DFT results

Task: estimate the r2SCAN+U+rVV10 result for Co2TiO3(TeO3) in P-3.
Answer: bulk modulus 61 GPa

Q: What does r²SCAN give for Ti2SbTe2 in P6_3/mmc?
A: The bulk modulus is 32 GPa.

Q: What does r²SCAN give for LiCuSi2B12 in Cc?
A: The bulk modulus is 180 GPa.

Q: What does r2SCAN+U give for CuVO3 in Pnma?
A: The bulk modulus is 53 GPa.

Q: What does r2SCAN+D4 give for TiVTe4 in P2/m?
A: The bulk modulus is 30 GPa.

Task: estimate the GGA-PBEsol result for C49 HfSi2 in Cmcm.
Answer: bulk modulus 140 GPa

Task: estimate the GGA-PBEsol result for Ti3Nb2Au3C4 in P63/mmc.
Answer: bulk modulus 215 GPa

Q: What does r²SCAN give for VSbO5 in P212121?
A: The bulk modulus is 71 GPa.

Q: What does r²SCAN give for In8Ga6O21 in P6_3/m?
A: The bulk modulus is 193 GPa.

Q: What does r²SCAN give for Tl4Zr2Si3O12 in R-3c?
A: The bulk modulus is 115 GPa.

Task: estimate the r²SCAN result for Fe10Pt17Al3 in C2.
Answer: bulk modulus 217 GPa

Task: estimate the r²SCAN result for NiPd3AuHgAl3 in Amm2.
Answer: bulk modulus 144 GPa